| compound | system | functional | remark | minimum adsorbate–surface O–Mo distance [Å] | d(C–H) in the adsorbate [Å] | r(C–C) within the adsorbate [Å] | d(C–O) in the adsorbate [Å] |
|---|---|---|---|---|---|---|---|
| CH3CH2O* on Mo(110) at an acac precoverage of 2.3 nm⁻² | 1.75 nm² cell, acac: acetylacetonate | rev-vdW-DF2 | the layer has a lower arrangement that the search missed | 2.11 | 1.10 | 1.51 | 1.45 |